{"compound": "AgPd2Zr", "space_group": "P4/mmm", "system": "(110) slab, film thickness 7.3 Å", "method": "vdW-DF-cx", "remark": "doubtful: it includes the strain energy of another functional's geometry", "surface energy γ [J/m²]": 1.71}
{"compound": "GaCa2GeAs", "space_group": "P21/m", "system": "(010) slab, film thickness 4.1 Å", "method": "HSE", "calculated minimum vertical band gap [eV]": 0.904}
{"compound": "Al3NiTi2", "space_group": "P63/mmc", "system": "(10-10) slab, film thickness 8.8 Å", "method": "GGA-PBEsol", "net magnetic moment μ [μ_B/atom]": 0.18}
{"compound": "InSc2MgN", "space_group": "P4/mmm", "system": "neutral hydrogen interstitial, calculated in a cell of 30 atoms", "method": "r2SCAN+D3(BJ)-ATM", "density of electronic states g(E) within roughly 0.4 eV on either side of the Fermi level [states/eV per atom]": 0.220}
{"compound": "Au4PtSc5", "space_group": "P4/mmm", "system": "(101) slab, film thickness 13.2 Å", "method": "GGA-PBEsol", "density of electronic states g(E) within roughly 0.2 eV on either side of the Fermi level [states/eV per atom]": 0.759}
{"compound": "Pb5S2SeTe2", "space_group": "C2/m", "method": "HSE", "shortest interatomic distance d_min [Å]": 3.003}
{"compound": "CuBa2O3", "space_group": "Immm", "method": "MACE-MPA-0 (machine-learned potential)", "V/N [A^3/atom]": 17.5}
{"compound": "Ag2BeSiSe4", "space_group": "I-4", "system": "manganese on the silver site (site 1 of 2), x_Mn = 10%", "method": "r²SCAN", "net spin magnetization integrated over the cell [Bohr magnetons]": 4.074, "largest atomic spin magnetic moment [Bohr magnetons]": 4.011}